Computed values

PET-MAD-S 1.6 (machine-learned potential) run on monoclinic La₃Sc₃P₂As₃Sb (space group Cm, #8) finished: shear modulus (Hill average) = 41.20 GPa, Young's modulus (Hill average) = 100.6 GPa, Poisson's ratio (Hill average) = 0.221, longitudinal speed of sound in a polycrystal = 4.700 km/s, transverse speed of sound in a polycrystal = 2.812 km/s, elastic Debye temperature = 314.7 K
DFT (PBEsol) run on hexagonal RbBeAs (space group P6₃/mmc, #194), constrained to the RbBeP lattice finished: shear modulus (Hill average) = 35.37 GPa, Young's modulus (Hill average) = 88.18 GPa, elastic constant C11 = 144.6 GPa, elastic constant C12 = 48.87 GPa, elastic constant C13 = 15.26 GPa